First-principles data

an antiparallel bilayer of Bi2SeTe2 in AbCaB CbAcB stacking (bottom-up stacking notation, uppercase anions) was studied in rev-vdW-DF2 (remark: not checked against measurements; sensitive to the choice of valence shells), where its interlayer spacing between the facing atomic planes equals 2.997 Å.

a bilayer of GaSe-type Ga2SSe (S-Ga-Ga-Se from the bottom) on ZrS2 in AbC AbbA stacking (bottom-up stacking notation, uppercase anions, strained into a commensurate 1×1 cell) was studied in optB86b-vdW (remark: not checked against measurements; sensitive to the choice of valence shells), where its interlayer spacing between the facing atomic planes equals 2.971 Å.

Within r²SCAN+rVV10, a bilayer of GaSe-type GaInS2 (S-In-Ga-S from the bottom) on ZrS2 in AbC AccA stacking (sites lettered from the bottom, anions in capitals, strained to a common lattice) (remark: not checked against measurements) is found to have an interlayer spacing between the facing atomic planes of 3.042 Å, an electrostatic potential step (vacuum above minus below) of 419.7 mV, an interlayer shear mode of rigid layers of 17.2 cm-1, an interlayer breathing mode of rigid layers of 34.5 cm-1 and an electron transfer from the lower layer to the upper of -0.07 ×10¹² cm⁻².

a bilayer of α-In2Se3-type In2S3 (fourfold side down) on α-In2Se3-type In2S3 (fourfold side up) in AcBbA BcCaB stacking (at +2% biaxial strain, sites lettered from the bottom, anions in capitals) was studied in rev-vdW-DF2 (remark: not checked against measurements; a layer's own planes slip at some shifts, so it may keep its form only by symmetry), where its interlayer spacing between the facing atomic planes equals 2.911 Å, its electrostatic potential step (vacuum above minus below) equals 29.6 mV, its interlayer shear mode of rigid layers equals 15.9 cm-1, its interlayer breathing mode of rigid layers equals 25.9 cm-1 and its mean electrostatic potential at the upper layer's atoms minus the lower's equals 28.8 mV.

Within r²SCAN+rVV10, a parallel bilayer of CdI2-type ZnBr2 on HfSe2 in AbC AbC stacking (sites lettered from the bottom, anions in capitals, strained to a common lattice) (remark: not checked against measurements) is found to have an interlayer spacing between the facing atomic planes of 3.217 Å, an electrostatic potential step (vacuum above minus below) of 91.1 mV, an interlayer breathing mode of rigid layers of 27.3 cm-1 and an electron transfer from the lower layer to the upper of -2.09 ×10¹² cm⁻².

a bilayer of WSiGeN4 (N-Si-N-W-N-Ge-N from the bottom) on MoSi2N4 in AbBcBbA BaAcAaB stacking (bottom-up stacking notation, uppercase anions, strained into a commensurate 1×1 cell) was studied in optB86b-vdW (remark: not checked against measurements), where its interlayer spacing between the facing atomic planes equals 2.870 Å, its electrostatic potential step (vacuum above minus below) equals -545.3 mV, its interlayer shear mode of rigid layers equals 22.9 cm-1 and its interlayer breathing mode of rigid layers equals 31.2 cm-1.

a PtSe2-supported PtSSe layer (S-Pt-Se bottom to top) in AbC AbC registry (bottom-up stacking notation, uppercase anions, strained into a commensurate 1×1 cell) was studied in LDA (remark: not checked against measurements), where its interlayer spacing between the facing atomic planes equals 2.210 Å, its electrostatic potential step (vacuum above minus below) equals 361.9 mV, its interlayer shear mode of rigid layers equals 37.0 cm-1 and its interlayer breathing mode of rigid layers equals 39.6 cm-1.

a bilayer of GaSe-type GaInSe2 (Se-Ga-In-Se from the bottom) on GaSe-type GaInSe2 (Se-In-Ga-Se from the bottom) in AbbA BccB stacking (bottom-up stacking notation, uppercase anions) was studied in r²SCAN+rVV10 (remark: not checked against measurements), where its interlayer spacing between the facing atomic planes equals 3.229 Å, its electrostatic potential step (vacuum above minus below) equals -16.0 mV, its interlayer shear mode of rigid layers equals 13.2 cm-1, its interlayer breathing mode of rigid layers equals 23.3 cm-1, its mean electrostatic potential at the upper layer's atoms minus the lower's equals -16.6 mV and its electron transfer from the lower layer to the upper equals 0.72 ×10¹² cm⁻².

Within optB86b-vdW, a bilayer of BiTeCl (Te-Bi-Cl from the bottom) on BiTeCl (Cl-Bi-Te from the bottom) in AcB CbA stacking (bottom-up stacking notation, uppercase anions) (remark: not checked against measurements; sensitive to the choice of valence shells) is found to have an interlayer spacing between the facing atomic planes of 3.263 Å.

Within rev-vdW-DF2, single-layer GaSe covered by an antiparallel MgBr2 monolayer in the AbbA BaC arrangement (bottom-up stacking notation, uppercase anions, strained into a commensurate 1×1 cell) (remark: not checked against measurements; sensitive to the choice of valence shells) is found to have an interlayer spacing between the facing atomic planes of 3.302 Å.

a ZrS2-supported SnSSe layer (S-Sn-Se bottom to top) in AbC AbC registry (bottom-up stacking notation, uppercase anions, strained into a commensurate 1×1 cell) was studied in LDA (remark: not checked against measurements), where its interlayer spacing between the facing atomic planes equals 2.740 Å, its electrostatic potential step (vacuum above minus below) equals 215.7 mV, its interlayer shear mode of rigid layers equals 21.1 cm-1 and its interlayer breathing mode of rigid layers equals 38.6 cm-1.

a bilayer of GaSe-type GaInSe2 (Se-In-Ga-Se from the bottom) on ZrSe2 in AbC AccA stacking (sites lettered from the bottom, anions in capitals, strained to a common lattice) was studied in LDA (remark: not checked against measurements), where its interlayer spacing between the facing atomic planes equals 2.896 Å, its electrostatic potential step (vacuum above minus below) equals 347.1 mV, its interlayer shear mode of rigid layers equals 15.2 cm-1 and its interlayer breathing mode of rigid layers equals 31.8 cm-1.